Simulation summary

Ti3NbCu2 (P4/mmm), in the Ti3NbPd2 lattice / WC / average DOS within approximately ±0.2 eV of the Fermi level 1.365 states/eV per atom / spin polarization near EF 4.93 % / maximum spin magnetic moment on a single atom 0.517 μB
Rb3AgTe (P63/m) / rev-vdW-DF2 (remark: doubtful) / average DOS within approximately ±0.2 eV of the Fermi level 0.419 states/eV per atom
Ti3Zr (P-6m2), on the lattice of Sc3Zr / hybrid DFT (HSE06) / average DOS within approximately ±0.2 eV of the Fermi level 0.795 states/eV per atom / average vF 3.171 10⁵ m/s
FePt3B2 (Fmm2) / HISS / average DOS within approximately ±0.2 eV of the Fermi level 0.228 states/eV per atom / spin polarization near EF -29.68 % / maximum spin magnetic moment on a single atom 3.483 μB
D019 Ni3In, uniaxial [1-100] strain of -2.4% / hybrid DFT (HSE06) (remark: doubtful: the cell isn't fully relaxed) / average DOS within approximately ±0.2 eV of the Fermi level 0.324 states/eV per atom / spin polarization near EF -24.45 % / maximum spin magnetic moment on a single atom 0.993 μB / elastic strain energy 13.83 meV atom⁻¹ / axial stress under uniaxial loading (tensile positive) -2.497 GPa
HfTa2W3 (P-3m1) / r2SCAN+SOC / average DOS within approximately ±0.2 eV of the Fermi level 0.982 states/eV per atom
Zr3Pb (P63/mmc), in the Zr3Ga lattice / hybrid DFT (HSE06) / average DOS within approximately ±0.2 eV of the Fermi level 0.673 states/eV per atom
dihafnium sulfide (P63/mmc), biaxial ε∥ = -1.5%, (0001) plane / rev-vdW-DF2 (remark: doubtful) / average DOS within approximately ±0.2 eV of the Fermi level 0.503 states/eV per atom